DFT results

We ran HSE06 on a defect pair of an O vacancy defect and Sc on the Hf site in monoclinic HfO₂ [P2₁/c] (O site with 3 Hf ligands, mean bond length 2.08 Å, net spin moment 1 μB when the charge is +2 and 0 μB when it is +1) (remark: the host also self-traps holes; from an extrapolated curve; such barriers missed their lab check, and real ones can be far lower) and found that its E_b,p (classical, CC diagram, q = +1 before capture) is 0.19 eV and its non-radiative hole-capture barrier by Marcus theory, starting from charge state +1 is 0.21 eV. When a Zr atom (in C13H17O4Zr; bonded to O and 6 C, and to O of the surface) of the adsorbed product of the step O-Zr(MeCp)2(OMe)* + O3 → O-Zr(MeCp)(OMe)(MeCpO3)* (earlier: Zr(MeCp)2Me(OMe) binds at O-H and loses Me as CH4) on α-cristobalite SiO2(101) with 4.9 single silanols per nm² (coverage 0.61 per nm²) is calculated with PBEsol ΔSCF on r2SCAN+rVV10 geometries (remark: its lab check passed, but had no case like this; its calibration, in a metal, may not carry over; the product may have lower forms; less sure for a transition metal in a compound), the BE(Zr 3d5/2) relative to E_vac of the surface prior to adsorption (single-line experimental calibration) is 186.92 eV. We ran RPBE//r2SCAN+rVV10 on the reaction O-H* + SiH3(NiPr2) → O-SiH3* + HNiPr2 (first ligand exchange) on hydroxylated monoclinic ZrO₂ (-111) with terminal OH, bridging OH and H₂O densities of 2.3, 2.3 and 2.3 nm⁻² respectively (surface cell area 1.33 nm²) (remark: not checked against measurements) and found that its energy change from the separated reactants to the separated products, at the energetically preferred site found is -0.62 eV. When Mn cluster with 4 atoms on Ir(111) (energetically best mounded or standing shape) is calculated with r2SCAN+rVV10, the minimum Mn–Mn distance within the cluster is 2.65 Å, the nearest-neighbor distance to a surface Ir atom is 2.50 Å, the net Bader charge of the cluster is 1.95 e, the cluster-projected net spin moment, Hirshfeld scheme is 9.0 μ_B and the cluster/support interaction energy with the isolated cluster kept at its adsorbed geometry (positive for attraction) is 9.81 eV. When a Ga atom (bonded to 5 O at 1.82 to 2.20 Å) in amorphous Ga2O3 (defect-free, quenched sample 8) is calculated with r²SCAN (remark: such values missed their lab check; a learned potential made the glass), the gallium-71 quadrupolar coupling C_Q is -26.2 MHz and the quadrupolar asymmetry is 0.58. We ran r2SCAN+rVV10//rev-vdW-DF2 on HI adsorbed on Ru(0001) with a precoverage of 2.9 PF₃ nm⁻² (1.02 nm² surface supercell) (remark: the same calculation in rev-vdW-DF2 missed its lab check on clean surfaces) and found that its E_ad (negative = bound) is -1.16 eV. We ran r²SCAN on an In atom (bonded to 6 O; 3.53 Å from the defect) at an O vacancy (charge +2; the missing O was bonded to 2 In and 1 Ga; nearest metals In at 2.0 Å, Ga at 2.1 Å, Ga at 2.5 Å, In at 2.7 Å and Ga at 3.3 Å) in amorphous InGaZnO4 (cooled at 3 K/ps) (remark: not checked against measurements; a learned potential made the glass; without the cell's charged background, about 0.2 eV higher per unit of positive charge; with the core hole its sign may differ) and found that its In 1s XPS binding energy shift (initial-state approximation) referenced to the mean of all In sites in the defect-free film is -0.51 eV and its In 1s binding energy shift in the initial-state approximation, relative to the same atom without the defect is -0.07 eV. When a defect pair of Hf on the Al site and C on the O site in sapphire (Al₂O₃) (lowest-energy configuration for each charge state) is calculated with DD-r2SCAN (remark: not checked against measurements), the Ω_rel at q = 0 is 15.4 Å3. We ran r2SCAN+rVV10 with HSE06 band edges on interstitial Ta in α-Bi₂Te₃ (remark: a lower state may be missing; a charge may not be stable; a further charge may be stable; this method missed its lab check) and found that its q_max (stable charge states) is 5 e. When the reaction MoO2(acac)2* + O* → MoO2(CH3C(O)CHC(CH2)O)(acac)* + OH* on Mo(111) (acac: acetylacetonate) is calculated with rev-vdW-DF2 (remark: this method missed its lab check), the reaction barrier referenced to the separately adsorbed reactants is 0.81 eV. When an O atom (bonded to 1 In and 2 Ga; 3.40 Å from the defect) at an O vacancy holding two H (charge +2; as one H on metal and a hydroxyl; the missing O was bonded to 3 Ga; nearest metals Ga at 1.8 Å, Ga at 2.3 Å, Ga at 2.7 Å, Ga at 3.0 Å and Ga at 3.0 Å) in amorphous InGaO_x (In/Ga = 1/2) is calculated with LAK on r2SCAN geometries (remark: such values missed their lab check; a learned potential made the glass), the oxygen-17 quadrupolar coupling C_Q is 5.05 MHz. When interstitial O near the monoclinic HfO₂(001)/amorphous SiO₂ interface (2.2 Å into the monoclinic HfO2 from interface 1, bonded to 2 Hf + 1 O at charge +2, bonded to 2 Hf + 1 Si at charge -2) is calculated with HISS (remark: one site in one model; not converged with the cell's size; its depth differs with its charge; the same calculation in HSE06 missed its lab check), the trap energy above the monoclinic HfO₂ valence band, +2/+1 transition is 1.60 eV.